Computed values

crystal, space group, system, method, remark, result
low-temperature Ti3Na2Cl8, -, spin-unpolarized, r2SCANh, -, calculated Eg 1.37 eV
In2RhCo3Ti2, Pn-3m, -, PBEsol, the magnetic order is undecided, net magnetic moment μ 0.25 μB per atom
Y2TiN2, Cmm2, -, r2SCAN, -, heat of formation -1.58 eV per atom
Mn2FeGa7N10, P-4m2, "double counting: fixed, bands: r2scan, kelvin: 600", r2SCAN+DMFT at 600 K with a fixed double counting, -, magnetic-ion contribution to the states at the poorer edge of the DMFT gap (0 if there is no gap or a wide band sets it) 0.00 %